First-principles data

HSE06 hybrid DFT predicts that a neutral vacant Se site (Va<sub>Se</sub>) (site 2 of 3) in a sheet of ZrSnSe<sub>4</sub> (36 atoms per supercell) has a calculated largest energy gap near the Fermi level of 0.883 eV and a calculated E<sub>gap</sub> (HOMO-LUMO) of 0.883 eV.
HSE06 hybrid DFT gives Fe2ZrO5 [Cmcm] a calculated largest energy gap near the Fermi level of 3.477 eV, a calculated E<sub>gap</sub> (HOMO-LUMO) of 3.477 eV and a largest on-site spin moment of 4.104 μ_B.
HSE12s predicts that S on the O site (S<sub>O</sub>) (site 3 of 4) in mullite-type Bi<sub>2</sub>Fe<sub>4</sub>O<sub>9</sub> (on 1 of 18 sublattice sites) (remark: not the ground state) has a calculated largest energy gap near the Fermi level of 3.053 eV, a calculated E<sub>gap</sub> (HOMO-LUMO) of 3.053 eV, a net magnetic moment of the simulation cell (spin only) of 40 μ_B and a largest on-site spin moment of 4.285 μ_B. Measurements on undoped Bi2Fe4O9 (Pbam) find a band gap of 2.1 eV (approximate value).
WC predicts that a neutral vacant Pb site (Va<sub>Pb</sub>) (site 3 of 3) in Pb<sub>3</sub>Sn<sub>2</sub>Se<sub>4</sub>Te [Cm, monoclinic] (30 atoms per supercell) has a calculated largest energy gap near the Fermi level of 0.438 eV and a calculated E<sub>gap</sub> (HOMO-LUMO) of 0.000 eV.